Calculated properties

According to rev-vdW-DF2, an ordered monolayer of the amine C10H6F17N (R-NH2 → RNH2*, R = 1H,1H,2H,2H-perfluorodecyl) on clean Cu(111) (3.04 molecules per nm², 1 per cell) (remark: this kind of calculation missed its lab check; such tilts were far too large) has a tilt of the tails from the surface normal of 45 degrees.